Relaxed structures from a DFT study of these cases:
- an O dangling bond (backed by one Si) with added F near the interface of SiO2 on the polar faces of 4H-SiC
- an O dangling bond (backed by one Si) near the interface of SiO2 on the polar faces of 4H-SiC

They can include metastable forms and reference structures, such as a clean host or a free molecule. Learned potentials proposed many of the starting structures, and made any amorphous part.

A periodic cell (C91FH7O63Si120, charge -2), relaxed in r2SCAN:
282
Lattice="11.0972 0 0 -0.4268 11.089 0 -0.8096 0.6209 25.9901" pbc="T T T"
C 4.048 4.628 0.507
C 4.918 1.628 0.65
C 3.156 7.617 0.625
C 7.949 1.035 0.737
C 0.96 5.294 0.729
C 6.144 6.856 0.701
C 8.263 9.018 0.706
C 10.838 0.102 0.768
C 1.872 2.376 0.76
C 10 3.045 0.789
C 7.021 3.883 0.778
C 9.173 6.059 0.812
C 0.17 8.281 0.803
C 5.289 9.809 0.786
C 2.305 10.553 0.76
Si 3.613 2.892 1.237
Si 2.742 5.846 1.174
Si 6.583 2.168 1.35
Si 5.725 5.123 1.296
Si 4.863 8.078 1.334
Si 1.883 8.81 1.343
Si 7.02 10.313 1.272
Si 1.446 0.654 1.381
Si 0.592 3.572 1.386
Si 8.726 4.311 1.392
Si -0.237 6.577 1.437
Si 7.841 7.313 1.353
Si 9.97 9.491 1.381
Si 4.02 11.036 1.364
Si 9.621 1.357 1.497
C 2.739 5.837 3.128
C 6.583 2.146 3.235
C 3.608 2.894 3.163
C 5.717 5.105 3.196
C 7.864 7.311 3.234
C 4.867 8.064 3.216
C 1.894 8.798 3.23
C 7.022 10.306 3.192
C 4.024 11.03 3.241
C 1.457 0.663 3.258
C 9.59 1.383 3.33
C 0.607 3.603 3.263
C 8.724 4.351 3.263
C -0.232 6.565 3.289
C 9.988 9.513 3.26
Si 5.298 3.382 3.848
Si 2.328 4.12 3.829
Si 4.438 6.334 3.831
Si 6.582 8.563 3.842
Si 6.16 0.425 3.865
Si 3.174 1.174 3.86
Si 0.199 1.89 3.925
Si 8.287 2.628 3.896
Si 10.433 4.838 3.899
Si 7.427 5.588 3.862
Si 1.485 7.065 3.858
Si 9.57 7.796 3.893
Si 3.596 9.3 3.868
Si 0.609 10.02 3.882
Si 8.715 10.746 3.902
C 5.302 3.377 5.745
C 2.33 4.121 5.737
C 7.432 5.59 5.75
C 4.445 6.336 5.732
C 6.583 8.558 5.738
C 6.161 0.416 5.753
C 3.176 1.17 5.756
C 0.191 1.893 5.794
C 8.286 2.629 5.772
C 10.431 4.844 5.774
C 1.481 7.067 5.752
C 9.574 7.8 5.77
C 3.6 9.298 5.756
C 0.614 10.026 5.769
C 8.715 10.754 5.777
Si 1.475 0.666 6.408
Si 9.57 1.396 6.399
Si 6.575 2.139 6.392
Si 3.601 2.891 6.397
Si 0.626 3.624 6.397
Si 8.717 4.357 6.391
Si 5.722 5.104 6.379
Si 2.753 5.839 6.395
Si -0.23 6.572 6.39
Si 7.858 7.319 6.381
Si 4.876 8.061 6.381
Si 1.9 8.794 6.395
Si 10.002 9.527 6.399
Si 7.005 10.274 6.399
Si 4.028 11.022 6.395
C 1.476 0.672 8.285
C 9.57 1.398 8.264
C 6.571 2.134 8.27
C 3.601 2.888 8.287
C 0.628 3.626 8.268
C 8.721 4.356 8.259
C 5.724 5.106 8.258
C 2.754 5.839 8.284
C -0.228 6.576 8.262
C 7.859 7.324 8.253
C 4.878 8.061 8.267
C 1.901 8.795 8.274
C 10.005 9.534 8.265
C 7.004 10.277 8.277
C 4.026 11.018 8.28
Si 7.864 0.914 8.918
Si 4.867 1.65 8.946
Si 1.897 2.404 8.943
Si 10.02 3.12 8.892
Si 6.998 3.863 8.882
Si 4.03 4.608 8.941
Si 1.047 5.343 8.93
Si 9.149 6.094 8.879
Si 6.155 6.829 8.909
Si 3.18 7.565 8.932
Si 0.19 8.303 8.905
Si 8.292 9.048 8.905
Si 5.299 9.782 8.931
Si 2.324 10.522 8.923
Si -0.666 11.262 8.902
C 6.993 3.853 10.737
C 9.148 6.093 10.737
C 7.867 0.918 10.804
C 1.893 2.418 10.839
C 10.029 3.11 10.754
C 4.041 4.611 10.84
C 1.051 5.343 10.819
C 6.156 6.833 10.791
C 3.184 7.57 10.83
C 0.19 8.305 10.774
C 8.293 9.056 10.777
C 5.297 9.784 10.826
C 2.32 10.525 10.801
C -0.662 11.265 10.767
C 4.856 1.645 10.854
Si 8.72 4.339 11.293
Si 1.464 0.678 11.418
Si 9.595 1.399 11.425
Si 6.577 2.147 11.441
Si 5.776 5.103 11.444
Si -0.246 6.575 11.405
Si 7.871 7.322 11.401
Si 1.885 8.805 11.437
Si 10.011 9.543 11.403
Si 7.012 10.28 11.442
Si 3.59 2.902 11.521
Si 0.59 3.637 11.506
Si 2.759 5.843 11.478
Si 4.894 8.061 11.487
Si 4.008 10.997 11.498
C 8.709 4.269 13.065
C -0.244 6.57 13.248
C 7.876 7.335 13.244
C 1.464 0.685 13.259
C 9.603 1.387 13.319
C 6.574 2.135 13.33
C 5.83 5.105 13.311
C 1.872 8.814 13.309
C 10.012 9.543 13.252
C 7.004 10.291 13.317
C 0.55 3.656 13.439
C 2.782 5.863 13.374
C 4.908 8.061 13.421
C 3.997 10.977 13.419
C 3.587 2.922 13.469
Si 8.317 2.643 13.82
Si 4.554 6.297 13.946
Si 1.418 7.085 13.889
Si 9.587 7.774 13.879
Si 0.592 10.059 13.905
Si 8.733 10.761 13.903
Si 6.145 0.419 13.975
Si 3.136 1.152 13.989
Si 0.204 1.893 13.989
Si 5.364 3.422 13.965
Si 10.188 4.929 13.993
Si 7.706 5.565 13.953
Si 6.663 8.547 13.955
Si 2.239 4.191 14.057
Si 3.543 9.217 14.055
C 8.975 5.442 15.268
H 1.245 7.141 15.337
F 8.409 2.634 15.396
O 9.621 8.118 15.478
O 0.633 10.246 15.546
O 8.691 10.587 15.54
O 6.061 0.457 15.588
O 2.9 1.045 15.609
O 0.399 1.696 15.617
O 5.511 3.611 15.599
O 4.777 6.16 15.578
O 7.014 8.577 15.583
O 2.016 4.465 15.676
O 3.325 8.924 15.673
Si 8.496 9.082 16.131
H 9.087 5.913 16.229
Si 1.442 0.599 16.252
Si 5.201 4.902 16.529
Si 2.407 5.109 17.115
O 2.412 6.727 17.104
Si 3.058 8.219 17.13
Si 6.233 0.715 17.173
O 3.894 4.562 17.425
O 7.426 1.698 17.478
O 6.289 5.274 17.656
O 8.727 8.954 17.701
O 4.858 1.388 17.761
O 4.506 8.111 17.831
O 6.029 10.32 17.822
O 1.261 11.507 17.837
O 2.074 9.084 18.079
O 10.062 1.285 18.158
Si 8.738 2.015 18.419
O 1.523 4.56 18.357
O 8.801 3.699 18.48
Si 5.571 9.007 18.637
O 8.977 6.452 18.685
Si 8.395 7.949 18.917
Si 1.48 10.33 18.935
O 6.778 8.009 19.044
Si 4.582 2.181 19.145
Si 5.931 5 19.249
O 3.024 2.582 19.316
O 5.497 3.459 19.405
Si 8.752 4.993 19.412
Si 1.907 3.676 19.67
O 0.088 9.996 19.674
H 4.898 5.899 19.76
O 8.032 1.573 19.886
O 4.883 9.521 20.002
O 7.288 5.173 20.109
O 2.529 10.644 20.167
O 4.99 1.144 20.317
O 0.586 2.958 20.256
O 9.049 8.568 20.254
O 9.836 4.834 20.616
Si 4.08 10.742 20.665
Si 10.063 9.703 20.787
O 2.446 4.658 20.894
Si 8.655 1.189 21.286
Si -0.501 3.575 21.291
O 9.208 10.972 21.308
O 9.573 2.446 21.793
O 1.052 6.715 21.758
O -0.274 9.036 22.078
Si 1.641 5.254 22.169
O 4.534 10.648 22.232
O 7.38 0.935 22.308
O 0.402 4.236 22.51
Si 0.174 7.653 22.74
Si 5.623 11.514 23.078
O 9.958 6.795 23.204
O 2.519 5.524 23.517
O 5.198 1.549 23.852
O 1.118 7.931 24.045
O 8.816 4.461 24.113
O 4.092 3.695 24.231
O 9.773 2.035 24.349
O 5.072 5.981 24.32
O 3.921 8.171 24.273
O 6.668 8.235 24.286
O 2.386 10.116 24.345
O 8.69 10.374 24.346
O 6.126 10.637 24.341
O -0.015 11.219 24.344
O 2.597 1.585 24.379
Si 9.588 5.874 24.467
Si 3.662 5.174 24.605
Si 4.058 2.197 24.754
Si 5.308 7.507 24.822
Si 2.423 8.555 24.762
Si 7.298 9.666 24.842
Si 1.486 11.313 24.907
Si 9.62 11.619 24.892
Si 8.788 3.12 25.05
O 7.434 2.139 25.329
O -0.099 5.656 25.289
O 8.551 6.765 25.356
H 0.981 3.01 25.655
H 6.242 4.492 25.674
H -0.659 8.855 25.698
H 4.449 10.442 25.684

A periodic cell (C91FH7O63Si120, charge -1, net moment 1 μB), relaxed in r2SCAN:
282
Lattice="11.0972 0 0 -0.4268 11.089 0 -0.8096 0.6209 25.9901" pbc="T T T"
C 4.053 4.641 0.5
C 4.925 1.64 0.639
C 3.161 7.63 0.619
C 7.954 1.047 0.729
C 0.962 5.307 0.721
C 6.149 6.869 0.693
C 8.267 9.033 0.693
C 10.843 0.117 0.754
C 1.878 2.388 0.752
C 10.005 3.057 0.779
C 7.025 3.895 0.771
C 9.175 6.073 0.809
C 0.175 8.295 0.795
C 5.295 9.822 0.775
C 2.31 10.566 0.751
Si 3.619 2.903 1.225
Si 2.746 5.859 1.162
Si 6.588 2.18 1.34
Si 5.73 5.136 1.286
Si 7.845 7.328 1.343
Si 4.868 8.091 1.323
Si 1.888 8.824 1.334
Si 7.026 10.327 1.26
Si 1.451 0.666 1.37
Si 0.597 3.584 1.375
Si 8.73 4.323 1.383
Si -0.234 6.591 1.428
Si 9.974 9.506 1.366
Si 4.026 11.049 1.353
Si 9.627 1.37 1.486
C 2.743 5.849 3.119
C 6.588 2.157 3.228
C 3.613 2.904 3.156
C 5.722 5.117 3.188
C 7.868 7.325 3.227
C 4.871 8.078 3.209
C 1.898 8.811 3.224
C 7.027 10.318 3.184
C 4.028 11.042 3.234
C 1.461 0.674 3.252
C 9.595 1.393 3.322
C 0.612 3.614 3.255
C 8.729 4.362 3.256
C -0.228 6.578 3.282
C 9.993 9.527 3.25
Si 5.303 3.392 3.837
Si 2.334 4.131 3.816
Si 7.431 5.6 3.849
Si 4.442 6.347 3.818
Si 1.49 7.078 3.845
Si 6.584 8.577 3.83
Si 6.164 0.435 3.855
Si 3.178 1.184 3.851
Si 0.203 1.901 3.915
Si 8.292 2.638 3.884
Si 10.439 4.849 3.886
Si 9.575 7.81 3.882
Si 3.6 9.313 3.859
Si 0.612 10.032 3.873
Si 8.719 10.757 3.892
C 6.164 0.423 5.748
C 5.307 3.386 5.739
C 2.337 4.131 5.729
C 7.436 5.602 5.741
C 4.448 6.349 5.723
C 1.488 7.079 5.742
C 6.584 8.572 5.731
C 3.178 1.179 5.754
C 0.195 1.903 5.789
C 8.291 2.637 5.765
C 10.437 4.856 5.765
C 9.579 7.814 5.765
C 3.602 9.31 5.754
C 0.616 10.036 5.768
C 8.719 10.761 5.773
Si 1.476 0.675 6.402
Si 9.573 1.402 6.386
Si 6.58 2.144 6.378
Si 3.607 2.899 6.386
Si 0.634 3.635 6.381
Si 8.722 4.367 6.372
Si 5.724 5.117 6.36
Si 2.757 5.85 6.381
Si -0.222 6.585 6.37
Si 7.859 7.334 6.362
Si 4.879 8.073 6.37
Si 1.902 8.804 6.387
Si 10.005 9.539 6.398
Si 7.01 10.285 6.395
Si 4.032 11.033 6.389
C 8.726 4.365 8.247
C 5.722 5.119 8.242
C -0.217 6.591 8.245
C 7.857 7.341 8.236
C 1.475 0.678 8.29
C 9.572 1.4 8.257
C 6.577 2.135 8.259
C 3.609 2.893 8.283
C 0.639 3.636 8.257
C 2.755 5.849 8.277
C 4.882 8.072 8.263
C 1.902 8.805 8.275
C 10.007 9.544 8.28
C 7.01 10.289 8.285
C 4.031 11.029 8.284
Si 6.988 3.865 8.844
Si 9.157 6.122 8.831
Si 7.871 0.927 8.925
Si 4.879 1.66 8.946
Si 1.905 2.41 8.93
Si 10.034 3.114 8.857
Si 4.028 4.616 8.923
Si 1.048 5.355 8.915
Si 6.159 6.839 8.892
Si 3.184 7.574 8.92
Si 0.193 8.31 8.906
Si 8.292 9.056 8.908
Si 5.306 9.792 8.926
Si 2.328 10.53 8.918
Si -0.669 11.276 8.915
C 10.047 3.104 10.715
C 6.979 3.856 10.692
C 9.157 6.128 10.677
C 7.876 0.933 10.834
C 1.903 2.419 10.832
C 4.032 4.616 10.827
C 1.047 5.353 10.82
C 6.161 6.838 10.786
C 3.188 7.576 10.823
C 0.189 8.306 10.794
C 8.292 9.057 10.799
C 5.308 9.791 10.827
C 2.326 10.531 10.8
C -0.672 11.285 10.803
C 4.878 1.659 10.873
Si 8.727 4.362 11.115
Si 1.472 0.681 11.417
Si 5.765 5.1 11.4
Si -0.263 6.571 11.406
Si 7.877 7.31 11.395
Si 1.893 8.809 11.429
Si 10.009 9.555 11.41
Si 9.585 1.437 11.477
Si 6.604 2.172 11.473
Si 3.595 2.907 11.514
Si 0.598 3.632 11.468
Si 2.759 5.852 11.465
Si 4.897 8.068 11.472
Si 7.018 10.29 11.457
Si 4.02 11.004 11.488
C 8.73 4.345 12.835
C 1.48 0.681 13.261
C 5.807 5.088 13.275
C -0.292 6.546 13.301
C 7.895 7.285 13.282
C 1.875 8.806 13.302
C 10.012 9.571 13.277
C 7.018 10.291 13.343
C 6.618 2.184 13.404
C 0.557 3.64 13.41
C 2.777 5.866 13.368
C 4.915 8.06 13.41
C 4.02 10.982 13.398
C 9.586 1.466 13.454
C 3.576 2.923 13.475
Si 7.629 5.455 13.806
Si 8.358 2.899 13.928
Si 10.182 4.807 13.867
Si 4.55 6.305 13.937
Si 1.413 7.082 13.905
Si 9.589 7.827 13.858
Si 0.614 10.059 13.902
Si 6.161 0.434 13.994
Si 3.164 1.14 13.98
Si 0.239 1.885 14.014
Si 5.343 3.419 13.979
Si 6.658 8.536 13.972
Si 3.554 9.222 14.045
Si 8.727 10.791 13.961
Si 2.236 4.2 14.055
C 8.691 4.466 15.156
H 1.246 7.157 15.35
O 9.528 7.946 15.487
O 0.663 10.22 15.545
O 6.016 0.416 15.601
O 2.999 0.967 15.606
O 0.541 1.693 15.622
O 5.5 3.633 15.607
O 4.793 6.17 15.564
O 6.977 8.555 15.602
O 8.724 10.509 15.585
O 1.983 4.489 15.666
O 3.334 8.932 15.66
Si 1.541 0.557 16.239
H 8.683 4.498 16.239
Si 8.472 9 16.153
Si 5.182 4.92 16.541
F 9.578 2.444 16.802
Si 2.383 5.135 17.108
O 2.414 6.751 17.087
Si 3.07 8.238 17.123
Si 6.192 0.72 17.18
O 7.389 1.733 17.369
O 3.867 4.578 17.413
O 6.271 5.281 17.669
O 8.727 8.919 17.716
O 4.83 1.404 17.775
O 4.519 8.128 17.815
O 1.217 11.505 17.841
O 6.031 10.348 17.852
O 2.091 9.111 18.067
Si 8.761 2.123 18.204
O 1.497 4.599 18.346
O 9.935 1.045 18.627
O 8.765 3.741 18.628
O 8.935 6.46 18.738
Si 5.554 9.032 18.655
Si 1.464 10.322 18.948
Si 8.369 7.96 18.964
O 6.755 8.039 19.075
Si 4.539 2.203 19.158
O 2.976 2.606 19.297
Si 5.882 5.026 19.268
O 5.459 3.48 19.409
Si 8.697 5.046 19.531
O 8.05 1.525 19.744
Si 1.872 3.715 19.666
H 4.826 5.923 19.729
O 0.07 9.963 19.66
O 4.827 9.54 19.995
O 0.515 3.03 20.209
O 7.209 5.228 20.167
O 2.489 10.662 20.182
O 4.939 1.167 20.328
O 9.023 8.584 20.29
O 9.784 4.91 20.724
Si 4.042 10.76 20.681
Si 10.055 9.714 20.804
O 2.427 4.668 20.893
Si 8.627 1.196 21.19
Si -0.542 3.608 21.305
O 9.207 10.995 21.296
O 9.512 2.468 21.728
O 1.036 6.713 21.762
O -0.267 9.052 22.082
O 7.341 0.943 22.204
Si 1.628 5.256 22.18
O 4.51 10.657 22.235
O 0.401 4.219 22.517
Si 0.171 7.664 22.745
Si 5.623 11.533 23.046
O 9.949 6.817 23.206
O 2.515 5.529 23.516
O 5.212 1.572 23.828
O 1.121 7.939 24.044
O 8.817 4.474 24.101
O 4.1 3.709 24.222
O 9.768 2.048 24.322
O 5.074 5.996 24.31
O 3.923 8.184 24.265
O 6.667 8.255 24.275
O 2.387 10.127 24.335
O 8.704 10.381 24.333
O 6.152 10.668 24.305
O -0.006 11.243 24.329
O 2.611 1.595 24.366
Si 9.581 5.889 24.463
Si 3.667 5.186 24.599
Si 4.07 2.21 24.739
Si 5.311 7.521 24.813
Si 2.427 8.568 24.756
Si 7.305 9.684 24.825
Si 1.493 11.328 24.896
Si 9.625 11.636 24.873
Si 8.79 3.132 25.037
O 7.438 2.15 25.322
O -0.104 5.67 25.282
O 8.541 6.775 25.352
H 0.986 3.02 25.647
H 6.247 4.504 25.666
H -0.654 8.868 25.69
H 4.456 10.455 25.672

A periodic cell (C91FH7O63Si120, charge -1, net moment 1 μB), relaxed in r2SCAN:
282
Lattice="11.0972 0 0 -0.4268 11.089 0 -0.8096 0.6209 25.9901" pbc="T T T"
C 4.069 4.633 0.505
C 4.947 1.631 0.639
C 3.177 7.624 0.626
C 7.97 1.042 0.735
C 0.978 5.301 0.726
C 6.164 6.862 0.698
C 8.282 9.03 0.694
C 10.86 0.112 0.758
C 1.895 2.382 0.756
C 10.021 3.052 0.783
C 7.041 3.89 0.777
C 9.19 6.068 0.813
C 0.191 8.29 0.801
C 5.314 9.815 0.776
C 2.327 10.562 0.755
Si 3.638 2.895 1.228
Si 2.761 5.852 1.168
Si 6.605 2.175 1.347
Si 5.745 5.13 1.292
Si 7.86 7.324 1.348
Si 4.884 8.085 1.329
Si 1.904 8.819 1.34
Si 7.042 10.322 1.267
Si 1.468 0.661 1.375
Si 0.613 3.578 1.381
Si 8.746 4.318 1.389
Si -0.218 6.586 1.434
Si 9.99 9.501 1.371
Si 4.044 11.043 1.357
Si 9.643 1.365 1.491
C 2.758 5.843 3.125
C 6.603 2.151 3.235
C 3.629 2.897 3.16
C 5.736 5.111 3.194
C 7.883 7.32 3.232
C 4.886 8.072 3.215
C 1.913 8.806 3.23
C 7.042 10.312 3.19
C 4.044 11.036 3.238
C 1.477 0.668 3.258
C 9.61 1.388 3.328
C 0.627 3.608 3.261
C 8.744 4.356 3.262
C -0.214 6.572 3.287
C 10.007 9.521 3.255
Si 5.318 3.386 3.844
Si 2.349 4.124 3.822
Si 4.457 6.341 3.825
Si 6.599 8.572 3.838
Si 6.179 0.429 3.862
Si 3.193 1.178 3.857
Si 0.218 1.895 3.921
Si 8.307 2.632 3.891
Si 10.454 4.844 3.893
Si 7.446 5.595 3.856
Si 1.505 7.072 3.852
Si 9.589 7.805 3.889
Si 3.615 9.307 3.865
Si 0.626 10.026 3.88
Si 8.734 10.751 3.899
C 5.321 3.38 5.746
C 2.352 4.125 5.735
C 7.45 5.596 5.747
C 4.462 6.344 5.73
C 1.501 7.074 5.748
C 6.598 8.566 5.738
C 6.178 0.418 5.755
C 3.192 1.173 5.761
C 0.208 1.897 5.796
C 8.305 2.631 5.772
C 10.451 4.849 5.771
C 9.592 7.808 5.771
C 3.615 9.305 5.761
C 0.629 10.03 5.775
C 8.732 10.755 5.78
Si 1.489 0.669 6.41
Si 9.586 1.395 6.395
Si 6.594 2.138 6.386
Si 3.621 2.892 6.394
Si 0.648 3.628 6.388
Si 8.735 4.361 6.38
Si 5.738 5.111 6.368
Si 2.771 5.844 6.388
Si -0.209 6.579 6.378
Si 7.872 7.328 6.37
Si 4.892 8.068 6.378
Si 1.915 8.799 6.395
Si 10.018 9.533 6.405
Si 7.023 10.279 6.403
Si 4.045 11.027 6.398
C 5.734 5.113 8.25
C 7.87 7.335 8.244
C 1.487 0.672 8.298
C 9.584 1.393 8.265
C 6.59 2.128 8.268
C 3.622 2.887 8.292
C 0.652 3.63 8.264
C 8.738 4.359 8.254
C 2.767 5.843 8.284
C -0.205 6.584 8.252
C 4.894 8.067 8.272
C 1.915 8.8 8.284
C 10.019 9.538 8.287
C 7.022 10.283 8.293
C 4.043 11.024 8.294
Si 9.169 6.114 8.84
Si 7.882 0.921 8.935
Si 1.917 2.403 8.938
Si 10.046 3.108 8.866
Si 7 3.859 8.854
Si 4.041 4.61 8.931
Si 1.06 5.348 8.921
Si 6.171 6.833 8.901
Si 3.195 7.568 8.928
Si 0.205 8.304 8.912
Si 8.304 9.05 8.917
Si 5.317 9.787 8.937
Si 2.34 10.526 8.929
Si -0.657 11.269 8.924
Si 4.893 1.655 8.958
C 10.057 3.096 10.723
C 6.99 3.85 10.702
C 9.167 6.119 10.685
C 7.886 0.926 10.844
C 1.913 2.412 10.839
C 4.044 4.611 10.835
C 1.058 5.345 10.826
C 6.171 6.831 10.794
C 3.198 7.57 10.832
C 0.201 8.299 10.799
C 8.302 9.051 10.808
C 5.317 9.786 10.84
C 2.337 10.527 10.815
C -0.662 11.277 10.811
C 4.891 1.654 10.887
Si 8.738 4.352 11.132
Si 1.478 0.678 11.429
Si 5.777 5.094 11.41
Si -0.251 6.564 11.41
Si 7.888 7.303 11.401
Si 1.903 8.804 11.438
Si 10.021 9.546 11.418
Si 9.594 1.43 11.489
Si 6.62 2.168 11.49
Si 3.606 2.902 11.521
Si 0.607 3.625 11.477
Si 2.769 5.845 11.472
Si 4.907 8.061 11.482
Si 7.027 10.284 11.47
Si 4.031 11.001 11.505
C 8.737 4.324 12.851
C 1.481 0.68 13.276
C 5.818 5.082 13.287
C -0.278 6.538 13.301
C 7.905 7.277 13.285
C 1.883 8.801 13.312
C 10.023 9.558 13.282
C 6.634 2.18 13.423
C 0.565 3.632 13.421
C 2.785 5.859 13.375
C 4.922 8.053 13.42
C 7.024 10.283 13.359
C 4.029 10.982 13.425
C 9.592 1.454 13.455
C 3.584 2.92 13.477
Si 7.645 5.447 13.815
Si 10.191 4.804 13.87
Si 4.556 6.296 13.944
Si 1.422 7.076 13.911
Si 9.601 7.812 13.861
Si 0.62 10.054 13.912
Si 6.176 0.435 14.014
Si 3.162 1.144 13.988
Si 0.23 1.879 14.027
Si 8.383 2.885 13.985
Si 5.351 3.411 13.983
Si 6.667 8.523 13.981
Si 8.738 10.777 13.971
Si 2.243 4.194 14.063
Si 3.562 9.216 14.056
C 8.716 4.479 15.168
H 1.256 7.148 15.356
O 9.54 7.897 15.494
O 6.059 0.447 15.628
O 2.961 1.01 15.613
O 5.485 3.616 15.613
O 4.785 6.158 15.573
O 6.983 8.52 15.614
O 0.664 10.227 15.554
O 8.751 10.445 15.578
O 0.47 1.693 15.659
O 1.984 4.481 15.676
O 3.336 8.927 15.671
Si 8.485 8.954 16.153
Si 1.514 0.57 16.252
H 8.71 4.517 16.252
O 8.991 1.932 16.477
Si 5.173 4.904 16.543
Si 2.38 5.123 17.122
O 2.419 6.74 17.105
Si 3.078 8.226 17.131
Si 6.123 0.734 17.214
O 3.863 4.566 17.426
O 7.141 1.899 17.586
O 6.272 5.256 17.663
O 8.743 8.912 17.721
O 4.7 1.308 17.785
O 4.535 8.128 17.811
O 1.229 11.494 17.847
O 6.044 10.364 17.866
O 2.098 9.094 18.08
Si 8.742 2.102 18.15
F 10.258 1.554 18.411
O 1.49 4.581 18.359
O 8.86 3.739 18.466
O 8.934 6.446 18.708
Si 5.566 9.033 18.655
Si 1.473 10.313 18.948
Si 8.382 7.944 18.963
O 6.77 8.041 19.081
Si 4.498 2.16 19.155
O 2.946 2.572 19.316
Si 5.897 4.968 19.256
O 5.417 3.44 19.386
Si 8.737 4.998 19.444
O 0.056 9.979 19.636
O 8.219 1.421 19.655
Si 1.864 3.694 19.68
H 4.886 5.894 19.762
O 4.829 9.523 19.995
O 7.258 5.101 20.113
O 0.533 2.988 20.25
O 2.484 10.638 20.198
O 4.938 1.145 20.332
O 9.049 8.555 20.291
O 9.81 4.871 20.65
Si 4.041 10.738 20.687
Si 10.08 9.686 20.807
O 2.426 4.648 20.904
Si 8.662 1.164 21.155
Si -0.543 3.591 21.305
O 9.249 10.975 21.302
O 9.489 2.463 21.719
O 1.054 6.698 21.769
O 7.342 0.913 22.128
O -0.228 9.035 22.075
Si 1.629 5.236 22.19
O 4.517 10.636 22.239
O 0.38 4.221 22.522
Si 0.193 7.648 22.754
Si 5.643 11.523 23.02
O 9.963 6.811 23.209
O 2.518 5.498 23.528
O 5.239 1.571 23.804
O 8.828 4.469 24.106
O 1.139 7.924 24.053
O 4.134 3.703 24.229
O 9.776 2.042 24.322
O 5.083 5.994 24.311
O 3.937 8.181 24.271
O 6.678 8.255 24.28
O 2.396 10.117 24.337
O 8.731 10.37 24.338
O 6.191 10.677 24.282
O 0.014 11.251 24.331
O 2.642 1.586 24.365
Si 9.594 5.883 24.469
Si 3.682 5.175 24.605
Si 4.103 2.2 24.734
Si 5.324 7.517 24.818
Si 2.442 8.561 24.764
Si 7.324 9.682 24.825
Si 1.512 11.325 24.9
Si 9.643 11.632 24.878
Si 8.803 3.127 25.043
O 7.45 2.148 25.328
O -0.091 5.665 25.287
O 8.555 6.771 25.356
H 1.002 3.014 25.651
H 6.262 4.498 25.673
H -0.638 8.863 25.695
H 4.475 10.448 25.673
